Computed values

Crystal & Space group & System & Functional & Remark & Result \\
\hline
Ba2ScGaO4F2 & I4/mmm & - & LDA & - & isotropic shear modulus μ (Hill approximation) 81.00 GPa; polycrystalline Young's modulus (Hill) 205.0 GPa; maximum zone-centre vibrational frequency of the computational cell 706.6 cm^-1; excess enthalpy over a mechanical mixture of P4/mmm BaGaO$_{2}$F and P4/mmm BaScO$_{2}$F -26.19 meV per atom; Hill-averaged Poisson ratio 0.266; polycrystalline longitudinal sound velocity 6.364 km/s \\
Al$_{2}$SeS & R3m & - & PBE+D3(BJ) & - & lattice parameter a 3.638 Å; cell parameter along the c axis 23.95 Å; calculated density 2.993 g/cm^3; average nearest-neighbor distance 2.384 Å; mean interlayer distance 7.984 Å \\
AgVOSe & Pmm2 & N substituting for O, 25% N & HSE06 & - & net spin magnetic moment per cell 7 μ_B; max. atomic spin moment m$_{s}$ 1.891 μ_B \\
zinc-blende aluminum phosphide(110) slab & F$\bar{4}$3m & film 7.7 angstroms in thickness & PBEsol+D3(BJ) & doubtful: it includes the strain energy of another functional's geometry & surface energy 1.3 J/m^2 \\
HfSiC$_{2}$ & P3m1 & neutral carbon vacancy (V$_{C}$) (next to 1 Hf and 3 Si), 32-atom supercell, referenced to the pure elements & GGA-PBEsol & doubtful: it includes the strain energy of another functional's geometry & E$_{f}$ 1.7 eV \\
3R-molybdenum diselenide & - & isolated sheet, 1L & LDA & - & ionisation energy 5.6 eV \\
InGaS$_{3}$ & R3c & - & PET-OMAD-S (machine-learned potential) & - & ΔH$_{f}$ -0.6 eV/atom \\
rock-salt tin arsenide & - & - & PBE+D3(BJ) & - & D(E) averaged from about 0.4 eV below to about 0.4 eV above E$_{F}$ 0.356 states/eV per atom; isotropic shear modulus μ (Hill approximation) 39.15 GPa; polycrystalline Young's modulus (Hill) 99.01 GPa; stiffness matrix element C11 164.1 GPa; stiffness matrix element C12 23.15 GPa; stiffness matrix element C44 25.83 GPa \\